r²SCAN+rVV10 run on SnZrO3 in R-3, sheet, 2 layers finished: hole mass (harmonic mean over directions) = 0.748 m_e
DFT (PBEsol) run on Co3Cu in P4/mmm, (110) surface, 3.5 Å film finished: mean distance to the nearest neighbour = 2.342 Å, distance between the film's outermost nuclei = 1.803 Å, shortest distance between two atoms = 2.311 Å
HSE06 hybrid DFT run on Hg2GeSiP4 in I-4 finished: density = 5.989 g/cm³, mean distance to the nearest neighbour = 2.340 Å, lattice constant a = 5.683 Å, lattice constant c = 10.75 Å, mean distance from Hg to its 4 nearest neighbours = 2.552 Å
PBEsol+DMFT run on TaFeGe in P63mc, (11-20) surface, 4.1 Å film finished: largest lasting moment of a d shell in the paramagnet = 2.160 μB, largest instantaneous moment of a d shell = 2.516 μB
r²SCAN+SOC run on Mg3Ir2PtIn3 in P-62m, neutral v_Mg, 27-atom cell, from the pure elements (remark: doubtful: it includes the strain energy of another functional's geometry) finished: defect formation energy = 1.62 eV
MACE-MPA-0 (machine-learned potential) run on FeAsO4 (ferric arsenate) in Pmn21 (remark: not the ground state) finished: bulk modulus = 100 GPa
DFT (PBEsol) run on Ta2NbAsP2 in Amm2, (110) surface, 9.5 Å film finished: work function = 4.47 eV
r²SCAN+D3(BJ)-ATM run on ZnAl3 in P4/mmm (remark: doubtful) finished: mean Fermi velocity = 10.91 10⁵ m/s
HSE06 hybrid DFT run on CoSn4 in I41/acd, (001) surface, 17.3 Å film finished: work function = 4.52 eV
PET-OMat-S (machine-learned potential) run on Mg6GaSn in P4/mmm, neutral C_i, 32-atom cell, from the pure elements finished: defect formation energy = 0.55 eV
HSE06 hybrid DFT run on BeAs2 in C2/c, Li substituting for Be (site 1 of 2), 4.17% Li finished: calculated widest gap near the Fermi level = 0.867 eV, calculated gap between filled and empty levels = 0.000 eV
SevenNet-0 (machine-learned potential) run on Ni4CuSe8 in F-43m finished: shear modulus (Hill average) = 12.12 GPa, Young's modulus (Hill average) = 33.90 GPa, elastic constant C11 = 68.66 GPa, elastic constant C12 = 49.05 GPa, elastic constant C44 = 13.97 GPa, Poisson's ratio (Hill average) = 0.398